Computed values

BaPd2SnSb [P21/m], (010) surface, 9.3 Å film / BEEF-vdW / work function 4.00 eV
VMoN2 [P-6m2], Sb substituting for V, 1 in 9 / rev-vdW-DF2 / density of states within about 0.4 eV of the Fermi level 0.479 states/eV per atom
TaNi3, (0001)-cut slab, about 13 Å thick, with Co for the outermost Ni / BEEF-vdW / work function 5.26 eV
Ca3Mg3In2Ga, (10-10)-cut slab, about 14 Å thick (on the ordered crystal's own axes), with Li for the outermost Ca / DFT (PBEsol) / mean distance to the nearest neighbour 2.938 Å / height between the outermost atoms 11.20 Å / distance from a replaced site to the nearest atom of the rest of the film 2.785 Å
α-V2O5, Ga at the vanadium position, 1 in 8 / OFR2 / net spin moment of the cell 2 μB / largest spin moment on one atom 1.221 μB
Ca2Ni [Cmcm], (001) surface, 11.9 Å film / hybrid DFT (HSE06) / density of states within about 0.2 eV of the Fermi level 0.605 states/eV per atom
La2PdSb2 [P6_3mc, #186], neutral vacancy on the La sublattice (site 1 of 2), 40-atom cell / hybrid DFT (HSE06) / density of states within about 0.4 eV of the Fermi level 0.267 states/eV per atom
(11-20)-oriented MgLaPdAg surface [R3m, #160], 4.6 Å film / r²SCAN+rVV10 (remark: doubtful: it includes the strain energy of another functional's geometry) / surface energy 1.09 J/m²
(110)-oriented HfFePtAl surface [F-43m, #216], 6.6 Å film / mBEEF / calculated band gap 0.00 eV
Ba2PtInO6 [Fm-3m], neutral B interstitial, 30-atom cell / hybrid DFT (HSE06) / density of states within about 0.4 eV of the Fermi level 0.000 states/eV per atom
ThC, (001)-cut slab, about 8 Å thick, with Y for the outermost Th / DFT (PBEsol) / mean distance to the nearest neighbour 2.303 Å / height between the outermost atoms 4.669 Å / distance from a replaced site to the nearest atom of the rest of the film 2.335 Å
MgZn2S3 [P6_3mc, #186], neutral Mg self-interstitial, 36-atom cell, from the pure elements / hybrid DFT (HSE06) (remark: doubtful: it includes the strain energy of another functional's geometry) / formation energy 2.46 eV
ScIn2N3 [P3m1], (11-20) surface, 5.2 Å film / DFT (r2SCAN) / surface energy 1.62 J/m²
Cu3Au-type PdCu3, Sb at the Pd position, 1 in 8 / SOGGA / substitution energy 0.22 eV
W4MoS6Te4, Br at the S position (site 2 of 6) in a sheet, 1 in 18 / r²SCAN+D3(BJ)-ATM (remark: doubtful: the run may have ended in a false, metastable or unconverged electronic or spin state) / net spin moment of the cell 0.000 μB / largest spin moment on one atom 0.000 μB
HfPo [P63/mmc], (11-20) surface, 9.3 Å film / MS-PBEl / density of states within about 0.4 eV of the Fermi level 0.610 states/eV per atom
(10-10)-oriented Co surface [P6/mmm, #191], 11.2 Å film / DFT (PBEsol) / mean distance to the nearest neighbour 2.318 Å / distance between the film's outermost nuclei 9.679 Å / shortest distance between two atoms 2.231 Å
MgHg2ZnS4 [R3m, #160], Au at the Zn position, 1 in 4 / BEEF-vdW (remark: doubtful: it includes the strain energy of another functional's geometry) / substitution energy 2.50 eV
(100)-oriented K2NiF4-type Ca2SiO4 surface [I4/mmm, #139], 3.6 Å film / SG4 / ionization energy 4.28 eV
Ge2Bi3SbSe8 [Pm, #6] / r²SCAN+rVV10 / volume 27.0 Å³ per atom
Cs2ZrCl4Br2 [C2/m], (110) surface, 12.7 Å film / TM / electron affinity 2.67 eV
Y2Zn5Si [P2_1/m, #11], Cu at the Zn position (3-fold site), 1 in 20 / DFT (PBEsol) / density of states within about 0.4 eV of the Fermi level 0.391 states/eV per atom
(110)-oriented Zr3PtN surface [Cmcm, #63], 12.8 Å film / DFT (r2SCAN) / calculated band gap 0.00 eV
BaMnAl3 [Pm-3m, #221] / optB88-vdW / volume 21.6 Å³ per atom
Nb3Co2Rh [Cm, #8] / GAM (remark: doubtful: it includes the strain energy of another functional's geometry) / energy of mixing from NbRh and NbCo in the P2/m structure 23.11 meV/atom
Sb6SSe3Te5 [Cm, #8], freestanding sheet, 1 layer / SevenNet-0+D3(BJ) (machine-learned potential) / formation energy -0.14 eV per atom
Hf4TaC5 [R-3m], neutral Ta-on-Hf antisite (site 1 of 2), 30-atom cell, from the pure elements / optB88-vdW (remark: doubtful: it includes the strain energy of another functional's geometry) / formation energy 0.49 eV
ScHfCu [I4mm, #107], neutral vacancy on the Cu sublattice, 27-atom cell / DFT (PBEsol) / density of states within about 0.4 eV of the Fermi level 1.162 states/eV per atom
(110)-oriented ordered Sn0.5Ge0.25Si0.25 surface [I-42d, #122], 8.6 Å film, hydrogen-capped / HISS / calculated smallest direct gap 1.926 eV
Ba5In4S7Te4 [Imm2, #44], Tl at the In position (next to 2 S), 1 in 8 / hybrid DFT (HSE06) / lattice constant a 4.398 Å / lattice constant b 39.53 Å / lattice constant c 7.436 Å / mean distance from the doped site to its 2 nearest neighbours 2.523 Å / change in volume per atom 0.247 %
CrMn2SbO6 [P21/c], neutral O vacancy (site 2 of 3), 40-atom cell / HISS (remark: not the ground state) / calculated widest gap near the Fermi level 2.752 eV / calculated gap between filled and empty levels 2.752 eV / net spin moment of the cell 52 μB / largest spin moment on one atom 4.425 μB
ordered Mg0.5Zn1.5Y [P-3m1, #164], Sr at the Y position (site 3 of 3), 1 in 12 / DFT (r2SCAN) / substitution energy 0.90 eV